1. SiMe2Cl2 adsorbed on bare Ru(0001), molecularly adsorbed at 0.99 per nm²: vdW-DF2 (remark: the same calculation in r2SCAN+rVV10 missed its lab check; at best metastable, as a reacted form is lower in r2SCAN+rVV10) adsorbate binding energy E_b (more negative = stronger binding) -0.45 eV
2. MgCp2 adsorbed on β-Si3N4(0001) with 6.0 NH2 and 6.0 NH per nm², molecularly adsorbed at 0.67 per nm²: HSE06-D3//r2SCAN+rVV10 (remark: not checked against measurements; partly dissociated, with a bond stretched by over 18%) adsorbate binding energy E_b (more negative = stronger binding) -0.85 eV